Calculations on CuCl5 in P2/m with HSE06 yield a maximum absolute local magnetic moment on Cu (atomic-sphere integration) of 0.57 μ_B.
Calculations on cubic HfNiIrIn in F4̄3m with r2SCAN yield a number of 5s electrons per indium atom in filled states of 1.1, an occupied In 5s band centre relative to EF of -7.23 eV, a number of 5p electrons per indium atom in filled states of 2.5 and an occupied In 5p band centre relative to EF of -3.93 eV.
Calculations on tetragonal Ba₂In₃Ga₄Ge in P4̄m2 with r2SCAN yield an ε1 at 633 nm of -1.5 and an absorptive part ε2 of the complex permittivity for 633 nm light of 24.
Calculations on orthorhombic SrPtIn₄ in Pmma with r2SCAN yield an unscreened plasma energy of the conduction electrons of 3.84 eV, a minimum unscreened ħω_p over polarizations of 3.64 eV, an energy of the lowest-lying plasmon of 11.92 eV, a plasmonic FOM (−Re ε/Im ε) at 633 nm of 0.36, a solar-weighted absorptance of an optically thick sample of 35 % and a fraction of daylight transmitted by a 10-nm-thick film of 16 %.
With HSE06, we obtain for SrLa3NiCoO8 in Pm a calculated smallest direct gap of 2.26 eV.
Calculations on monoclinic ordered Ti₂In₀.₅Al₀.₅ in C2/m with r2SCAN yield a number of 3p electrons per aluminum atom in filled states of 2.5 and an occupied Al 3p band centre relative to EF of -2.50 eV.
Calculations on LaRh6GeSi3 in P-6m2 with r2SCAN yield an imaginary dielectric function ε2 (interband only) at 3 eV of 15 and an imaginary dielectric function ε2 (interband only) at 5 eV of 8.6.
With r2SCAN, we obtain for Na3Li2IrO6 in C2/m a magnetic polarization J of 0.19 T and a spin polarization ratio at the Fermi level of 100 %.